First-principles data

CrPt$_{5}$P (P4/mmm), antiferromagnetic order between adjacent (100) planes by r2SCAN-L → DOS near E$_{F}$ (about ±0.4 eV) 0.765 states/eV per atom, largest single-site spin moment (m$_{max}$) 3.114 μB
ordered Sc$_{0.625}$Ga$_{0.375}$N (Cmm2) by vdW-DF-cx → calculated bandgap energy 1.0 eV
BaSrAg2Te2F2 (P4mm) by PET-MAD-S 1.6 (machine-learned potential) → elastic stiffness coefficient c$_{44}$ 25.44 GPa, ν$_{VRH}$ 0.301, polycrystalline longitudinal sound velocity 3.509 km s⁻¹, transverse sound velocity v$_{t}$ of the polycrystalline aggregate 1.873 km s⁻¹, Θ$_{D}$ (elastic) 216.1 K
VOBr3 (Aem2) by HSE06+D3 (remark: doubtful) → hole effective mass m$_{h}$* harmonically averaged over directions 2.241 m0
Fe$_{5}$BGe$_{2}$ (I4/mcm), (100) biaxial strain, ε = +2% by PBEsol+DMFT → largest long-lived d-shell local moment in the paramagnetic state 1.381 μB, maximum equal-time d-shell moment 2.117 μB, effective mass enhancement 2.603
FeGaAl (I4mm) by GGA-PBEsol (remark: without LO-TO splitting) → highest optical phonon frequency at Γ 377 cm^-1
Ta$_{2}$Ni$_{3}$PdAu$_{2}$ (I2$_{1}$2$_{1}$2$_{1}$) by r²SCAN → density 15.11 g/cm³, mean nearest-neighbour distance 2.612 Å, lattice constant a 5.537 Å, b lattice parameter 7.265 Å, c 11.35 Å
C$_{6}$H$_{4}$ClN$_{3}$ (P$\bar{1}$), at 1 gigapascals by HSE06+D3(BJ) → m$_{e}$* 3.12 m0
Cu$_{2}$ZnPbTe$_{4}$ (Aem2) by GGA-PBEsol → heat of formation -0.1 eV/atom
ordered Al$_{0.5}$Ga$_{0.5}$ (R$\bar{3}$m), (0001) biaxial strain, ε = -1% by LAK → DOS near E$_{F}$ (about ±0.2 eV) 0.363 states/eV per atom, average v$_{F}$ 15.14 10⁵ m/s
SrCu$_{6}$F$_{8}$ (R$\bar{3}$) by GW (G0W0@PBEsol) → calculated E$_{g}$^dir 1.427 eV
Mg$_{5}$ZnSe$_{3}$Te$_{3}$ (P3m1), (11$\bar{2}$0) biaxial strain, ε = -1.5% by HSE → lattice constant a 4.322 Å, c 20.95 Å, density 3.893 g/cm³, mean nearest-neighbour distance 2.587 Å, d$_{min}$(Zn–first shell) 2.464 Å, maximum distance from Zn to its first-shell neighbors 2.669 Å
La4Zn4InSn3 (Pm) by N12 (remark: doubtful: it includes the strain energy of another functional's geometry) → heat of formation -0.6 eV/atom
KNdSe2 (R-3m) by GGA-PBEsol (remark: not the ground state) → largest single-site spin moment (m$_{max}$) 3.070 μB
Ta$_{2}$Mn$_{4}$GeSi (P4/mmm) by r²SCAN (remark: doubtful: it relaxed to a cell whose proportions differ from the given one's by over 8%) → mean atomic volume 14 Å^3/atom
In2B2N3As (P3m1) by vdW-DF-cx → calculated bandgap energy 0.0 eV
Fe2Li6CuAg (Cm) by PET-OMat-S (machine-learned potential) → G$_{Hill}$ 15.36 GPa, E$_{VRH}$ 39.95 GPa, ν$_{VRH}$ 0.300, polycrystalline longitudinal sound velocity 3.821 km s⁻¹, transverse sound velocity v$_{t}$ of the polycrystalline aggregate 2.042 km s⁻¹, Θ$_{D}$ (elastic) 277.6 K
LaNiBi$_{2}$ (P4/nmm), with the lattice vectors of LaNiSb$_{2}$ by DFT-LDA → DOS near E$_{F}$ (about ±0.2 eV) 0.669 states/eV per atom
PbSi$_{6}$CGe$_{6}$ (Cm) by BEEF-vdW → heat of formation 0.2 eV/atom
Sn$_{2}$CdO$_{3}$ (P2$_{1}$/m), with the lattice vectors of Sn$_{2}$ZnO$_{3}$ by r2SCAN+rVV10 → DOS near E$_{F}$ (about ±0.4 eV) 0.148 states/eV per atom
ScSbS (P4/nmm), +1.5% strain applied along the [001] axis by AM05 → DOS near E$_{F}$ (about ±0.2 eV) 0.119 states/eV per atom
Hf$_{2}$FeN (R3m) by GGA-PBEsol → mean atomic volume 14 Å^3/atom
NbB$_{2}$ (niobium diboride) (P6$_{3}$/mmc) by GGA-PBEsol (remark: doubtful) → G$_{Hill}$ 228.5 GPa, elastic stiffness coefficient c$_{12}$ 119.2 GPa, ν$_{VRH}$ 0.179, polycrystalline longitudinal sound velocity 9.467 km s⁻¹, transverse sound velocity v$_{t}$ of the polycrystalline aggregate 5.919 km s⁻¹, Θ$_{D}$ (elastic) 909.6 K [measured: NbB2 (P6/mmm): Debye temperature = 617 K (calorimetric, low-temperature heat capacity)]
InBiS$_{2}$ (C2/m) by SevenNet-0 (machine-learned potential) → lowest optical phonon frequency at Γ (imaginary shown as negative) 19.13 cm^-1